crystal  space group  system  theory  remark  formation enthalpy [eV/atom]  experiment
Y4GaAlN6  C2/m  -  PET-OMat-S (machine-learned potential)  -  -1.24  -
SrSnS$_{3}$  Pm-3m  -  DFT-r2SCAN  -  -0.99  -
HfTiAu$_{2}$Cu$_{2}$In$_{2}$  I-4  -  DFT-r2SCAN  -  -0.15  -
Zr4N3  C2/m  -  RPA@r2SCAN  -  -1.63  -
MnPt$_{6}$In  P4/mmm  -  SevenNet-0 (machine-learned potential)  -  -0.35  -
BaCaCu$_{8}$Sb$_{4}$  C2/m  -  DFT-r2SCAN  -  -0.25  -
Ta2W3Nb2  R-3m  -  SCAN+rVV10  -  -0.06  -
TaMo$_{3}$Ni$_{2}$Co$_{2}$  Fmm2  -  DFT-HSE06  -  0.23  -
C$_{6}$H$_{4}$Te$_{4}$  P2$_{1}$/c  -  r2SCAN+D3(BJ)  -  0.45  -
NaClF  I4/mmm  -  BEEF-vdW  -  -1.89  -
Hf$_{5}$Sb$_{4}$  I4/m  -  DFT-PBEsol  -  -0.45  -
CaAu$_{2}$SiSe$_{4}$  I222  -  DFT-HSE06  -  -0.75  -
Ag$_{2}$Zn$_{3}$Tl$_{3}$  R32  -  DFT (LDA)  -  0.23  -
LuCu$_{2}$Ni$_{2}$In  P-4m2  -  DFT-PBEsol  -  -0.35  -
Si$_{5}$Ge$_{4}$Sn  Imm2  -  PET-OMat-S (machine-learned potential)  -  0.06  -
Cu$_{5}$SnSi  P4/mmm  -  DFT-HSE06  doubtful: it includes the strain energy of another functional's geometry  0.00  -
GaS  P6$_{3}$/mmc  starting from the NiAs-type structure  DFT-r2SCAN  -  -0.43  GaS (hexagonal, P63/mmc): formation enthalpy -209.2 kJ/mol (298 K)
CaGa  Pnma  -  DFT-r2SCAN  -  -0.53  -
ScAuSn  P63/mmc  -  DFT-r2SCAN  -  -0.62  -
Ta3ZrW2C3  P3m1  -  BEEF-vdW  -  -0.43  -
Ba$_{2}$N  R-3m  -  rev-vdW-DF2  -  -0.59  -
NiAgPd3Al  P-6m2  -  DFT (LDA)  doubtful: it includes the strain energy of another functional's geometry  -0.23  -
SrHgIn$_{3}$  I4mm  -  DFT-r2SCAN  -  -0.43  -
NbIr2Co  Cmcm  -  DFT (LDA)  doubtful: it includes the strain energy of another functional's geometry  -0.52  -